Simulation summary

Q: What does RPBE at r²SCAN's lattice give for the oxygen interstitial neighboring a phosphorus atom occupying a germanium lattice site in zincblende SiGe (No. 216) (an ordered alloy, charge -1, C2v symmetry)?
A: The mean distance from O to 2 Si neighbours (for the defect's O, 64-site cell, one k-point) is 1.752 Å and the mean distance from P to 2 Si neighbours (for the defect's P, 64-site cell, one k-point) is 2.286 Å.

Task: estimate the r2SCAN meta-GGA result for a Ga atom (bonded to 4 O; 3.52 Å from the defect) at an O vacancy holding two H (charge +2; as one H on metal and a hydroxyl; the missing O was bonded to 2 In and 2 Ga; nearest metals Ga at 1.8 Å, In at 2.4 Å, Ga at 2.4 Å, In at 2.4 Å and Ga at 3.4 Å) in amorphous In-Ga-O with In:Ga = 3:1 (remark: not checked against measurements; a learned potential made the glass; without the cell's charged background, about 0.2 eV higher per unit of positive charge; with the core hole its sign may differ).
Answer: initial-state Ga 1s binding-energy shift (relative to its element's mean in the defect-free film) 0.20 eV and initial-state Ga 1s binding-energy shift (relative to the same atom without the defect) 0.27 eV

Task: estimate the HSE06 hybrid DFT result for a palladium atom occupying a titanium lattice site in tetragonal SrTiO3 (charge -2, spin 1, about Ci symmetry, nucleus: Pd with 6 O at 2.12 Å, part of the defect and with the most spin) (remark: transition-metal guests' couplings missed their lab check; some of the distortion may be the host's own; the orbital term is left out, and may be large).
Answer: axial ¹⁰⁵Pd hyperfine coupling b (A∥ = a + 2b) -0.82 MHz

Q: What does HSE06 on r²SCAN+rVV10 geometries give for non-polar orthorhombic (Pbcn) ZrO2 with S on 3.12% of the anion sites (stress-free, Zr32O62S2 cell) (remark: not checked against measurements)?
A: The energy relative to the polar Pca21 phase is 20.3 meV per formula unit.

Task: estimate the r²SCAN + Kubo-Greenwood on PBEsol geometries result for randomly placed Ag atoms on Al sites in Al (No. 225) (2.9 per 100 lattice sites, atoms at rest, averaged over directions).
Answer: residual resistivity 2.9 μΩ cm and residual resistivity per defect concentration 1.0 μΩ cm per % of sites

Task: estimate the G0W0@ωB97X-D3(BJ)//ωB97X-D3(BJ) result for gaseous Os(OH) (name: hydroxoosmium) (remark: not checked against measurements).
Answer: binding energy of occupied level 7 (counted from the highest, with levels of like energy grouped) 13.3 eV, binding energy of occupied level 8 (counted from the highest, with levels of like energy grouped) 13.6 eV, binding energy of occupied level 9 (counted from the highest, with levels of like energy grouped) 13.9 eV, binding energy of occupied level 10 (counted from the highest, with levels of like energy grouped) 17.1 eV, binding energy of occupied level 11 (counted from the highest, with levels of like energy grouped) 17.5 eV and binding energy of occupied level 12 (counted from the highest, with levels of like energy grouped) 30.9 eV

Q: What does RPBE on rescaled r²SCAN geometries give for the Ta-N pair (Ta on Ru's site and interstitial N) in Ru (P63/mmc) (96-site supercell, 2.05 Å apart, sharing 4 host neighbours, N beside 5 Ru) (remark: not checked against measurements)?
A: The binding energy (positive if they attract) is 0.535 eV.

Q: What does RPBE on r²SCAN geometries give for Sb migration by the vacancy mechanism in NbN (P-6m2) (on Nb's site, paired with a vacancy of Nb) (remark: not checked against measurements; activation energies built on it missed their lab check)?
A: The migration barrier (within the (001) plane) is 2.85 eV, the upper bound on the migration barrier (in all three dimensions) is 3.25 eV and the top of the highest hop in which the guest moves (above the lowest guest-vacancy pair) is 1.42 eV.

Q: What does rev-vdW-DF2//r²SCAN+rVV10 give for InMe3 adsorbed on GaN(10-10), with one OH on each top Ga and one H on each top N (coverage 1.01 per nm², intact) (remark: not checked against measurements; at best metastable, as a reacted form is lower in r2SCAN+rVV10)?
A: The adsorption energy (negative if bound) is -0.82 eV.

Task: estimate the r2SCAN meta-GGA result for an O atom (bonded to 1 In and 3 Ga; 2.90 Å from the defect) at an O vacancy with one H 2.9 Å away (charge -1; as H on metal; the missing O was bonded to 1 In and 2 Ga; the metals nearest to the vacant site are Ga at 1.4 Å, Ga at 1.6 Å, In at 2.2 Å, Ga at 2.8 Å and Ga at 3.5 Å) in amorphous InGaZnO_x (In/Ga/Zn molar ratio 2/3/1) (remark: such values missed their lab check; a learned potential made the glass; metals trap two of the electrons, and in HSE06 such forms are almost never as stable as charge +1).
Answer: quadrupole coupling C_Q of ¹⁷O 3.36 MHz and field-gradient asymmetry η 0.78

Task: estimate the r²SCAN+rVV10 result for the band of the antisymmetric Al-C stretch of CH3 bonded to Al (mixed with the skeletal bend at Al bonded to two C and two O; one mode per cell) at the reacting site before the step AlMe2* → AlMe* + Me* (earlier: AlMe3 monomer dissociates at its bond to Me) on bare amorphous InGaZnO4 (1.2 nm² cell) (remark: not checked against measurements; one small patch, and a learned potential made the glass).
Answer: infrared intensity (per cell, field normal to the surface) 0.3 km/mol

Task: estimate the HSE06 hybrid DFT result for a phosphorus vacancy defect neighboring a magnesium atom occupying an indium lattice site in zincblende InP (No. 216) (in its lowest form at each charge).
Answer: transition level above the valence band top at a hydrostatic volume change of -1.5% (+2/0) 0.361 eV, transition level above the valence band top at a hydrostatic volume change of +1.5% (+2/0) 0.584 eV, transition level above the valence band top at -2% biaxial strain in the (001) plane in the most favourable orientation (+2/0) 0.226 eV, transition level above the valence band top at +2% biaxial strain in the (001) plane in the most favourable orientation (+2/0) 0.467 eV, transition level above the valence band top at -1% strain under uniaxial stress along [110] in the most favourable orientation (+2/0) 0.367 eV and transition level above the valence band top at +1% strain under uniaxial stress along [110] in the most favourable orientation (+2/0) 0.473 eV

Task: estimate the r2SCAN meta-GGA result for Na_i migration in Ti2CN (No. 141) (an ordered alloy) (remark: not checked against measurements).
Answer: migration barrier (in all three dimensions) 0.72 eV and solution energy at the highest saddle (against bulk Na) 10.44 eV

Q: What does a mean-field microkinetic model on rev-vdW-DF2 (worse than guessing on published processes) give for thermal ALD of Mo5Si3 on Si-terminated Mo5Si3(110) from Mo((CH3)3CN)2(N(CH3)2)2, then SiCl4, then H2 (doses: 10 Pa for 2 s then 100 Pa for 10 s then 100 Pa for 10 s, with 5 s purges) (remark: this model missed its lab check; growth from the precursor alone may be false; the model has no sink for the precursor's carbon, so any that stays limits growth; some by-products' volatility is assumed; saturation is unsure, as dense layers rebuild the surface; no growth of Mo5Si3, with solid C favoured; that may be false, as this functional puts deposition too far uphill)?
A: The net Mo growth per cycle (100 °C) is 0.00 atoms/nm², the net Si growth per cycle (100 °C) is 0.00 atoms/nm², the net Mo growth per cycle (200 °C) is 0.014 atoms/nm² and the net Si growth per cycle (200 °C) is 0.00 atoms/nm².

Task: estimate the r²SCAN+rVV10//rev-vdW-DF2 result for CH2NH(ads) → CH2N(ads) + H(ads) on RuAl(110) with mixed Al/Ru termination (remark: the same calculation in rev-vdW-DF2 missed its lab check; the slab's lower magnetic state isn't used).
Answer: activation barrier from the adsorbed reactant 0.71 eV and energy of the transition state relative to the gas-phase reactant -1.48 eV

Q: What does r2SCAN meta-GGA give for Sn (No. 141) (white-tin-type structure, in tension along [001], other stresses relaxed) (remark: past the first instability in r2SCAN)?
A: The strain energy (at 5% tensile strain) is 12.7 meV/atom, the strain energy (at 7.5% tensile strain) is 25.2 meV/atom, the strain energy (at 10% tensile strain) is 39.8 meV/atom, the strain energy (at 12.5% tensile strain) is 55.6 meV/atom, the strain energy (at 15% tensile strain) is 71.8 meV/atom and the strain energy (at 17.5% tensile strain) is 87.7 meV/atom.

Q: What does RPBE//rev-vdW-DF2 give for CoCp(CO)2 adsorbed on Co/Si-terminated CoSi(100) precovered with 14.1 Si per nm² (1.56 nm² cell) (remark: the same calculation in rev-vdW-DF2 missed its lab check on clean surfaces; the surface itself rearranges)?
A: The adsorption energy (negative if bound) is 0.39 eV and the change in adsorption energy from the clean surface (positive if weaker) is 1.18 eV.

Task: estimate the RPBE//rev-vdW-DF2 result for the loss of one H atom from adsorbed CH3CH2I to the Mo(110) surface, leaving CH3CHI* and H*, at a PF3 precoverage of 3.6 per nm² (1.12 nm² cell) (remark: not checked against measurements).
Answer: reaction energy (each species adsorbed separately) 1.54 eV

Q: What does rev-vdW-DF2//r²SCAN+rVV10 give for the reaction N-H* + N-Ta(NH2)4* → (N)2Ta(NH2)3* + NH3 (condensation; following N-H* + TaCl5 → N-TaCl4* + HCl and then N-TaCl4* + NH3 → N-TaCl3(NH2)* + HCl and then N-TaCl3(NH2)* + NH3 → N-TaCl2(NH2)2* + HCl and then N-TaCl2(NH2)2* + NH3 → N-TaCl(NH2)3* + HCl and then N-TaCl(NH2)3* + NH3 → N-Ta(NH2)4* + HCl; the grafted Ta is bonded to one N of the surface) on AlN(10-10) surface terminated by one NH2 per top-layer Al and one H per top-layer N (0.93 nm² cell) (remark: not checked against measurements; a surface group had already gained or lost an atom, unlike in the equation; the starting fragment isn't quite the equation's)?
A: The activation barrier (from an intermediate) is 0.52 eV and the reverse barrier (from an intermediate) is 0.48 eV.

Task: estimate the B2GP-PLYP-D3(BJ)//ωB97X-D3(BJ) result for the gas-phase dissociative electron attachment e⁻ + Zr(SiMe3)(OMe)3 → Zr(SiMe3)(OMe)2⁻ + OCH3 (remark: not checked against measurements; a ground state's spin is unsure).
Answer: thermochemical threshold energy at 0 K 4.90 eV

Q: What does RPBE//r²SCAN+rVV10 give for the ligand transfer F* + HfCl4 → Cl* + HfFCl3, which hands Cl to a top Si atom (originally bonded to 3 O and 1 F) on α-cristobalite SiO2(101) with 4.9 F per nm² (1.63 nm² cell) (remark: not checked against measurements)?
A: The adsorption energy before reaction (negative if bound) is 0.31 eV, the reaction energy (from the separated reactants to the separated products) is 0.28 eV, the reaction energy (from the separated reactants to the adsorbed products, before desorption) is 0.64 eV and the desorption energy of the gaseous product is -0.36 eV.

Q: What does r²SCAN+rVV10 give for one Zr atom on free-standing monolayer 1H-MoTe2 with O in place of one Te of the upper face (remark: this method missed its lab check; at its deepest site the atom has taken the place of one Mo, which it pushed off)?
A: The binding energy (at its deepest site, against the free atom, positive if bound) is 6.29 eV, the energy relative to bulk Zr (at its deepest site) is -0.34 eV and the energy relative to an adatom on the pristine sheet (at its deepest site) is -4.05 eV.

Task: estimate the HSE06 hybrid DFT result for H_i near the interfaces of the HfO2/SiO2/Si(110) stack (1.8 Å into the amorphous SiO2 from interface 1, the upper (110) face of Si against SiO2, bonded to 1 O at charge +1, bonded to 1 Hf + 1 Si at charge -1) (remark: one site in one model; a metastable level; the H stays a proton, with its electrons on the stack's own atoms; its depth differs with its charge; this method missed its lab check; includes rebonding).
Answer: vertical level above valence band of Si (charge 0 to -1) 1.46 eV, relaxation energy after the vertical transition (charge 0 to -1) 1.37 eV and mass-weighted displacement ΔQ between the charge states (0/-1) 9.0 amu^½ Å

Q: What does r²SCAN ΔSCF on r²SCAN+rVV10 geometries give for a C atom (bonded to H, N and C; one of 2 alike) of intact adsorbed pyridine on α-Al2O3 with a hydroxylated (0001) facet carrying terminal OH at 5.1 nm⁻² and bridged OH at 5.1 nm⁻² (coverage 0.73 per nm²) (remark: not checked against measurements; a bond of the surface opens)?
A: The core-level C 1s binding-energy shift (relative to C bonded to H, N and C in gaseous pyridine) is 0.78 eV, the initial-state part of the C 1s shift (relative to C bonded to H, N and C in gaseous pyridine) is 1.84 eV and the final-state (screening) part of the C 1s shift (relative to C bonded to H, N and C in gaseous pyridine) is -1.06 eV.